First-principles data

[DFT-LDA] 2L WSi₂N₄ (parallel, AbBcBbA BcCaCcB), stacking order: bottom → top, anions: uppercase, applied field: D/ε0 out of plane, positive direction: up, geometry: fixed (remark: not checked against measurements): clamped-ion out-of-plane polarizability per unit area over ε_0 (derivative of the potential step with respect to the field) = 15.45 Å
[DFT-LDA] AbA/CaC/AbA-stacked 3-layer MoS₂, stacking order: bottom → top, anions: uppercase, applied field: D/ε0 out of plane, positive direction: up, geometry: fixed (remark: not checked against measurements): clamped-ion out-of-plane polarizability per unit area over ε_0 (derivative of the potential step with respect to the field) = 15.60 Å
[rev-vdW-DF2] AbA/CaC/AbA-stacked 3-layer WSe₂, stacking order: bottom → top, anions: uppercase, applied field: D/ε0 out of plane, positive direction: up, geometry: fixed (remark: not checked against measurements): clamped-ion out-of-plane polarizability per unit area over ε_0 (derivative of the potential step with respect to the field) = 17.01 Å
[r2SCAN+rVV10] a 3-layer stack of WS2 in AbA BcB AbA stacking, sites lettered from the bottom, anions in capitals, in an applied vertical field D/ε0, positive upward, atoms held fixed (remark: not checked against measurements): clamped-ion out-of-plane polarizability per unit area over ε_0 (derivative of the potential step with respect to the field) = 15.30 Å
[r2SCAN+rVV10] antiparallel PtSe₂ homobilayer with the stacking sequence AbC AcB, stacking order: bottom → top, anions: uppercase, applied field: D/ε0 out of plane, positive direction: up, geometry: fixed (remark: not checked against measurements): clamped-ion out-of-plane polarizability per unit area over ε_0 (derivative of the potential step with respect to the field) = 10.02 Å
[HSE06 on r2SCAN+rVV10 geometries] bilayer WSSe with the Se–Se interface (S–W–Se/Se–W–S) and AbA BcB stacking, stacking order: bottom → top, anions: uppercase, applied field: D/ε0 out of plane, positive direction: up, geometry: fixed (remark: not checked against measurements): clamped-ion out-of-plane polarizability per unit area over ε_0 (derivative of the potential step with respect to the field) = 10.53 Å
[HSE06 on r2SCAN+rVV10 geometries] antiparallel HfS₂ homobilayer with the stacking sequence AbC AcB, stacking order: bottom → top, anions: uppercase, applied field: D/ε0 out of plane, positive direction: up, geometry: fixed (remark: not checked against measurements): clamped-ion out-of-plane polarizability per unit area over ε_0 (derivative of the potential step with respect to the field) = 9.19 Å
[rev-vdW-DF2] a bilayer of α-In2Se3 (fourfold side up) on α-In2Se3 (fourfold side down) in AbBcA BaCcB stacking, sites lettered from the bottom, anions in capitals, in an applied vertical field D/ε0, positive upward, atoms held fixed (remark: not checked against measurements): clamped-ion out-of-plane polarizability per unit area over ε_0 (derivative of the potential step with respect to the field) = 17.48 Å
[rev-vdW-DF2] 4-layer stack of H-MoTe2 in AbA BcB AbA BcB stacking, stacking order: bottom → top, anions: uppercase, applied field: D/ε0 out of plane, positive direction: up, geometry: fixed (remark: not checked against measurements): clamped-ion out-of-plane polarizability per unit area over ε_0 (derivative of the potential step with respect to the field) = 25.60 Å
[rev-vdW-DF2] antiparallel HfSe₂ homobilayer with the stacking sequence AbC AcB, stacking order: bottom → top, anions: uppercase, applied field: D/ε0 out of plane, positive direction: up, geometry: fixed (remark: not checked against measurements): clamped-ion out-of-plane polarizability per unit area over ε_0 (derivative of the potential step with respect to the field) = 10.57 Å
[HSE06 on r2SCAN+rVV10 geometries] α-In2Se3-type monolayer of Ga2S3 in its polar form, the polar form is taken with its fourfold metal below and sixfold above, in an applied vertical field D/ε0, positive upward, atoms held fixed (remark: not checked against measurements): clamped-ion out-of-plane polarizability per unit area over ε_0 (derivative of the potential step with respect to the field) = 7.31 Å
[DFT-LDA] bilayer MoSSe with the Se–Se interface (S–Mo–Se/Se–Mo–S) and AbA BcB stacking, stacking order: bottom → top, anions: uppercase, applied field: D/ε0 out of plane, positive direction: up, geometry: fixed (remark: not checked against measurements): clamped-ion out-of-plane polarizability per unit area over ε_0 (derivative of the potential step with respect to the field) = 10.80 Å
[GGA-PBEsol] an α-In2Se3-type monolayer of Ga2Se3 in its polar form, the polar form is taken with its fourfold metal below and sixfold above, in an applied vertical field D/ε0, positive upward, atoms held fixed (remark: not checked against measurements): clamped-ion out-of-plane polarizability per unit area over ε_0 (derivative of the potential step with respect to the field) = 8.19 Å
[r2SCAN+rVV10] α-In₂Se₃-type In₂S₃ bilayer with AbBcA BaCcB stacking and the fourfold-coordinated cations of both layers away from the interface, stacking order: bottom → top, anions: uppercase, applied field: D/ε0 out of plane, positive direction: up, geometry: fixed (remark: not checked against measurements): clamped-ion out-of-plane polarizability per unit area over ε_0 (derivative of the potential step with respect to the field) = 15.46 Å
[rev-vdW-DF2] AbA-BaB-stacked antiparallel bilayer with WS₂ on top of MoS₂, atomic planes lettered upward, capitals mark anions, mismatch taken up by strain, field D/ε0 applied normal to the layers, positive when directed upward, atomic coordinates frozen (remark: not checked against measurements): clamped-ion out-of-plane polarizability per unit area over ε_0 (derivative of the potential step with respect to the field) = 10.40 Å
[r2SCAN+rVV10] 3-layer stack of BN in Ab Bc Ca stacking, stacking order: bottom → top, anions: uppercase, applied field: D/ε0 out of plane, positive direction: up, geometry: fixed (remark: not checked against measurements): clamped-ion out-of-plane polarizability per unit area over ε_0 (derivative of the potential step with respect to the field) = 6.17 Å